First-principles data

Cs2Se (Fm-3m, cubic); PET-OMat-S+D3(BJ) (machine-learned potential); enthalpy of formation: -1.11 eV per atom
Hf2ZrRh (P4/mmm), +0.8% uniaxial strain along [110]; HSE06 (remark: without LO-TO splitting); highest phonon wavenumber at q = 0 (without LO–TO splitting): 184 cm⁻¹
ordered Sr1.5Ca0.5Mg (P4/mmm, tetragonal), lattice parameters set to Ba3CaMg2 values; PBEsol; near-Fermi-level density of states (DOS, window half-width ≈ 0.2 eV): 1.022 states/eV per atom; Drude ħω_p (rms average over x, y and z): 3.352 eV; ab-plane unscreened plasma frequency: 3.528 eV; ρ_0λ averaged over transport directions: 19.56 10⁻¹⁶ Ω m²; ab-plane ρ × λ: 18.20 10⁻¹⁶ Ω m²; ρλ product along [001]: 22.99 10⁻¹⁶ Ω m²
ordered W0.5Mo0.5S2 (P-6m2, hexagonal), +4.5% biaxial strain in (0001), no Poisson relaxation; r2SCAN+D3(BJ); average nearest-neighbor distance: 2.439 angstrom; shortest center-to-vertex distance in the S coordination polyhedron: 2.438 angstrom; distance from S to its farthest first-shell neighbor: 2.441 angstrom
TaPt (P4/nmm, tetragonal); PBEsol; lowest optical phonon frequency at Γ (imaginary shown as negative): 114.3 cm⁻¹; basal-plane ρ_e-ph at 300 K: 12.70 μΩ-cm; c-axis ρ_e-ph at 300 K: 27.02 μΩ-cm; λ_ep: 0.388; electron mean free path at 300 K: 8.620 nm
CoPd2Ni (P4/mmm, tetragonal); HSE06 (remark: doubtful: it relaxed to a cell whose proportions differ from the given one's by over 8%); calculated E_g: 0.00 eV
ZrAl2 (P6/mmm, hexagonal); PBEsol (remark: without LO-TO splitting); highest phonon wavenumber at q = 0 (without LO–TO splitting): 408 cm⁻¹
VSn (Cmmm, orthorhombic); r2SCAN; length of lattice vector a: 5.435 angstrom; b lattice parameter: 9.416 angstrom; c-axis length: 4.621 angstrom; density ρ: 7.147 g cm⁻³; average nearest-neighbor distance: 2.743 angstrom; average distance between V and its 10 nearest neighbours: 2.748 angstrom